## Al$_5$GaN$_4$P$_2$ (space group P3m1, #156), neutral aluminum vacancy (V$_{Al}$) (site 1 of 5), supercell of 36 atoms
r2SCAN+D3(BJ)-ATM results
remark: doubtful: the moment doesn't fit the electron count, so bands are partly filled on this k-mesh
net spin moment of the cell: 1.24 μB
largest spin moment on one atom: 0.267 μB

## Cd3HgZn3S7 (space group R3m), neutral Cd vacancy (site 2 of 3), 42-atom cell
r2SCAN+D3(BJ) results
remark: doubtful: the moment doesn't fit the electron count, so bands are partly filled on this k-mesh
net spin moment of the cell: 1 μB
largest spin moment on one atom: 0.231 μB

## HfMoO$_4$ (space group I4$_1$/amd, #141), chromium on the molybdenum site (Cr$_{Mo}$), 1 out of 4
PBEsol results
net spin moment of the cell: 8 μB
largest spin moment on one atom: 2.293 μB

## Al$_7$InN$_8$ (space group Pm, #6), neutral nitrogen vacancy (V$_{N}$) (site 3 of 8), supercell of 32 atoms
mBEEF results
remark: doubtful: the moment doesn't fit the electron count, so bands are partly filled on this k-mesh
net spin moment of the cell: 0.749 μB
largest spin moment on one atom: 0.069 μB

## GeSe, Al substituting for Ge in a sheet, 11.1% Al
LDA results
remark: doubtful
net spin moment of the cell: 0.365 μB
largest spin moment on one atom: 0.024 μB

## BiFe$_2$O$_6$Sc (space group Amm2, #38), neutral oxygen vacancy (V$_{O}$) (next to 2 Fe and 1 Sc), supercell of 30 atoms
r2SCAN+rVV10 results
remark: not the ground state
net spin moment of the cell: 28 μB
largest spin moment on one atom: 3.821 μB

## hexagonal BaNiO3 (barium nickel trioxide) (space group P6_3mc), vanadium at the Ni position, 1 in every 6 substituted
r²SCAN results
net spin moment of the cell: 1 μB
largest spin moment on one atom: 0.793 μB

## ScTaO4 (space group P2/m), neutral Ta-on-Sc antisite, 24-atom cell
optB88-vdW results
remark: doubtful: the k-mesh, or the interpolation on it, may be too coarse
net spin moment of the cell: 0.489 μB
largest spin moment on one atom: 0.397 μB

## Rb2AgAsS4 (space group P-1), Cl substituting for S (site 3 of 4), 1 in 16
r2SCAN+D3(BJ)-ATM results
net spin moment of the cell: 1 μB
largest spin moment on one atom: 0.186 μB

## Al$_7$As$_6$Sb (space group R3m, #160), neutral arsenic vacancy (V$_{As}$) (site 1 of 6), supercell of 42 atoms
HSE06 results
remark: doubtful
net spin moment of the cell: 0.500 μB
largest spin moment on one atom: 0.040 μB

## O$_3$SiSr (space group Pm$\bar{3}$m, #221), gold on the silicon site (Au$_{Si}$), 1 out of 8
PBEsol results
net spin moment of the cell: 1 μB
largest spin moment on one atom: 0.470 μB

## HfS$_8$TiZr$_2$ (space group P3m1, #156), vanadium on the titanium site, 1 out of 4
r2SCAN+D3(BJ)-ATM results
net spin moment of the cell: 1 μB
largest spin moment on one atom: 1.206 μB

## Ba4Ta2O9 (space group P63/m), P substituting for O (4-fold site), 1 in 18
PBEsol+SOC results
net spin moment of the cell: 1.001 μB
largest orbital moment on one atom, in size: 0.005 μB

## Ba$_3$O$_9$W$_2$ (space group R$\bar{3}$c, #167), zinc on the tungsten site (Zn$_{W}$), 1 out of 4
AK13 results
net spin moment of the cell: 4 μB
largest spin moment on one atom: 0.690 μB

## Ga7AlP4As4 (space group R3m), neutral As vacancy (site 1 of 4), 48-atom cell
PBEsol results
remark: doubtful
net spin moment of the cell: 0.500 μB
largest spin moment on one atom: 0.052 μB

## YAlGeO5 (space group Pbam), Ga substituting for Ge, 1 in 4
TM results
net spin moment of the cell: 1 μB
largest spin moment on one atom: 0.175 μB